Simulation summary

| crystal | space group | system | theory | remark | result | experiment |
|---|---|---|---|---|---|---|
| Ni4Pd2FeMn | Pmm2 | - | DFT-PBEsol | - | ΔHf -0.1 eV atom⁻¹ | - |
| NiSr3O4 | R-3c | - | MACE-MPA-0 (machine-learned potential) | - | V/N 16 Å^3/atom | - |
| C8H14O6Te2 | P-1 | - | r2SCAN+D3(BJ) | - | V/N 9 Å^3/atom | - |
| Ni6Sc2B | Fm-3m | - | DFT (r2SCAN) | - | length of lattice vector a 7.510 angstrom; mass density 7.101 g/cm3; mean NN distance 2.117 angstrom | - |
| NiPt3MnRu | P4mm | pressure: 2 GPa | PBEsol+DMFT | - | largest persistent d-electron local moment in the paramagnet 3.828 μB; largest instantaneous d-shell magnetic moment 3.949 μB | - |
| CrNb3Zr2N6 | P3m1 | opposite spins on successive (0001) layers | hybrid DFT (HSE06) | doubtful: it includes the strain energy of another functional's geometry | total energy with respect to the ferromagnetically initialized calculation 17.90 meV per Cr atom | - |
| GaCu8 | I4/mmm | - | SevenNet-0 (machine-learned potential) | - | shear modulus (VRH average) 29.24 GPa; Young's modulus (Voigt–Reuss–Hill average) 81.55 GPa; elastic stiffness constant C11 177.9 GPa; elastic stiffness constant C12 92.73 GPa; elastic stiffness constant C13 116.3 GPa; elastic stiffness constant C33 152.6 GPa | - |
| NiCoRu2Sr4Si4 | C2 | - | DFT (r2SCAN) | - | average DOS within approximately ±0.4 eV of the Fermi level 0.617 states/eV per atom; energy difference ΔE with respect to the I-42m ordered configuration 9.128 meV per atom | - |
| Bi4P2Se3 | P-3m1 | - | MACE-MPA-0+D3(BJ) (machine-learned potential) | - | incompressibility 45 GPa | - |
| V2PbSrO8 | P-3 | - | PET-MAD-S 1.6+D3(BJ) (machine-learned potential) | - | elastic stiffness constant C44 28.91 GPa; Poisson's ratio (Voigt–Reuss–Hill average) 0.215; longitudinal sound velocity vl (polycrystalline) 3.404 km/s; isotropic aggregate VS 2.050 km/s; elastic Debye temperature θD 273.4 K | - |
| Sn3Si5C8 | P3m1 | pressure: 0.5 GPa | r2SCAN+rVV10 | - | average DOS within approximately ±0.4 eV of the Fermi level 0.171 states/eV per atom | - |
| Ga2Ir3Ta | P4/mmm | pressure: 5 GPa | mBEEF | - | average DOS within approximately ±0.2 eV of the Fermi level 0.246 states/eV per atom | - |
| BiMn2Na3O6 | C2/m | pressure: 15 GPa | DFT-PBEsol | - | calculated E_gap 0.8 eV | - |
| Sr2PdPtAu2Al4 | Amm2 | - | PET-OMat-S (machine-learned potential) | - | minimum optical phonon frequency ω_min at the Γ point (imaginary modes negative) 55.57 cm⁻¹ | - |
| PdTa | R-3m | - | LDA+SOC | - | ΔHf -0.2 eV atom⁻¹ | - |
| Pt2PbSi2 | P63/mmc | - | DFT-PBEsol | - | ΔHf -0.5 eV atom⁻¹ | - |
| Ru3WCu2Ti2 | P4mm | - | DFT-PBEsol | - | incompressibility 225 GPa | - |
| Cr3Mo3Si2 | R-3 | at 7.5 GPa | DFT-PBEsol | - | average DOS within approximately ±0.4 eV of the Fermi level 0.590 states/eV per atom | - |
| Mg3Hg2STe4 | R3m | - | hybrid DFT (HSE06) | - | V/N 32 Å^3/atom | - |
| GaAlIn2Se6 | R3m | +1.5% [11-20] uniaxial strain, lateral dimensions fixed | DFT (LDA) | - | calculated E_gap 0.3 eV | - |
| Cu3Ti | Pm-3m | - | mBEEF | - | ΔHf 0.1 eV atom⁻¹ | - |
| LiYbS2 | R-3m | - | BEEF-vdW | - | incompressibility 54 GPa | - |
| Al6N2P3As | P3m1 | (0001) plane strained biaxially by -1% | DFT (r2SCAN) | - | relative change in the (0001) interplanar spacing 0.507 % | - |
| ScSi2 | P6/mmm | - | PET-OMat-S (machine-learned potential) | - | energy relative to the Cmcm phase 152.0 meV per atom | - |
| Al3CoTi4 | Cm | (001) plane strained biaxially by +1% | hybrid DFT (HSE06) | - | calculated E_gap 0.0 eV | - |
| fcc Cr | - | - | hybrid DFT (HSE06) | - | average DOS within approximately ±0.2 eV of the Fermi level 1.149 states/eV per atom; mean Fermi speed 4.781 10⁵ m/s; total energy with respect to the body-centered cubic phase 624.2 meV per atom | - |
| Cr8TiTaHf2 | P-4m2 | - | MACE-MPA-0 (machine-learned potential) | - | ΔHf -0.1 eV atom⁻¹ | - |
| LaPdCuLi | R3m | +2.4% shear strain between [11-20] and [1-100] | DFT (r2SCAN) | - | mean NN distance 2.654 angstrom; min. Li–1NN distance 2.542 angstrom; distance from Li to its farthest first-shell neighbor 2.593 angstrom | - |
| PbGa4Ca5 | P4/mmm | - | DFT-PBEsol | - | V/N 25 Å^3/atom | - |
| cubic perovskite MoBaO3 | - | - | RPA@r2SCAN | - | ΔHf -2.6 eV atom⁻¹ | formation enthalpy = -1234 kJ/mol, or -2.558 eV/atom |
| Al2HfF8 | C2/m | (010) plane strained biaxially by +1% | hybrid DFT (HSE06) | - | calculated Eg^dir 4.028 eV; hole conductivity effective mass (directional harmonic mean) 1.987 m₀; strain energy 0.837 meV per atom; half-trace of the in-plane stress tensor (compression negative) 1.582 GPa | - |
| PtZr | Pm-3m | - | DFT (r2SCAN) | - | ΔHf -1.0 eV atom⁻¹ | PtZr (Cmcm): formation enthalpy = -190 kJ/mol |